1. AlAg$_{6}$, (101)-cut slab, about 9 Å thick ({771} on the underlying cubic axes), with Zn for the outermost Ag: hybrid DFT (HSE06) DOS near E$_{F}$ (about ±0.2 eV) 0.266 states/eV per atom
2. Sc2Ni3Si (P63/mmc), (10-10) surface, 8.6 Å film: DFT-PBEsol DOS near E$_{F}$ (about ±0.2 eV) 0.811 states/eV per atom
3. Co2AlSi (Fm-3m), (110) surface, 7.9 Å film: DFT-PBEsol DOS near E$_{F}$ (about ±0.2 eV) 0.531 states/eV per atom, maximum spin magnetic moment on a single atom 0.000 μB
4. Al$_{5}$Ni$_{3}$Ru$_{2}$ (Cmmm): DFT (r2SCAN) DOS near E$_{F}$ (about ±0.2 eV) 0.448 states/eV per atom
5. Au (Im-3m), (311) surface, 9.3 Å film: HISS (remark: doubtful) DOS near E$_{F}$ (about ±0.2 eV) 0.207 states/eV per atom
6. HfScP$_{2}$ (10$\bar{1}$0) (R$\bar{3}$m), 4.2 Å film: hybrid DFT (HSE06) DOS near E$_{F}$ (about ±0.2 eV) 0.342 states/eV per atom
7. BiIrO$_{4}$ (001) (P2$_{1}$/c), 11.0 Å film: DFT-PBEsol DOS near E$_{F}$ (about ±0.2 eV) 0.586 states/eV per atom
8. In$_{3}$Ni$_{7}$ (010) (C2/m), 7.6 Å film: hybrid DFT (HSE06) DOS near E$_{F}$ (about ±0.2 eV) 0.508 states/eV per atom